Calculated properties

When Ga5N2P3 (#44) is calculated with HSE06, the formation energy is -0.34 eV atom⁻¹. We ran SG4 on W5Nb3 (#6) (remark: doubtful: it includes the strain energy of another functional's geometry) and found that its formation energy is 0.12 eV atom⁻¹. We ran PBEsol on Mg4SSe3 (#38) and found that its formation energy is -1.26 eV atom⁻¹. We ran PBEsol on TaWCu2 (#6) and found that its formation energy is 0.17 eV atom⁻¹. When CsRbPdCl4 (#47) is calculated with HSE06, the formation energy is -1.58 eV atom⁻¹. When Zr4RuCu (#65) is calculated with HSE06, the formation energy is -0.32 eV atom⁻¹. We ran N12 on Y2Ir2Cu (#71) and found that its formation energy is -0.58 eV atom⁻¹. We ran SevenNet-l3i5 (machine-learned potential) on SrCuBr4 (#140) and found that its formation energy is -1.24 eV atom⁻¹. We ran r2SCAN on MoWSi4 (#65) and found that its formation energy is -0.39 eV atom⁻¹. When Au2InO4 (#88) is calculated with optB88-vdW (remark: doubtful: it includes the strain energy of another functional's geometry), the formation energy is -0.72 eV atom⁻¹. We ran PET-OMat-S (machine-learned potential) on Ta4GeSi (#97) and found that its formation energy is -0.41 eV atom⁻¹. We ran optB88-vdW on Ti2CdN (#63) and found that its formation energy is -1.09 eV atom⁻¹.